Formula	Space group	Method	Result
cesium americium oxide Cs2Am3O6	No. 12	r2SCAN	states at Fermi level with spin-orbit coupling 0.26 per eV per atom
Sr-Au-Zn compound SrAu5Zn2	No. 71	r2SCAN	states at Fermi level with spin-orbit coupling 0.35 per eV per atom
iridium tungsten oxide IrWO6	No. 14	r2SCAN	states at Fermi level with spin-orbit coupling 0.20 per eV per atom; cohesive energy with spin-orbit coupling 5.29 eV/atom
Cu-Sn compound Cu2Sn3	No. 167	r2SCAN	states at Fermi level with spin-orbit coupling 0.39 per eV per atom